Calculated properties

| compound | symmetry | theory | bulk modulus [GPa] |
|---|---|---|---|
| Li3AlSb2 (lithium aluminum antimonide) | I-42d | r2SCAN | 36 |
| Ga4Ge9P10Te3 | Pm-3 | r2SCAN+rVV10 | 80 |